Simulation summary

compound & system & functional & E$_{form}$ [eV] \\
\hline
BiSbSe$_{2}$Te & neutral selenium vacancy (next to 1 Bi and 2 Sb) in a sheet, 20-atom simulation cell, with respect to the elemental phases & PET-OMAD-S (machine-learned potential) & 1.24 \\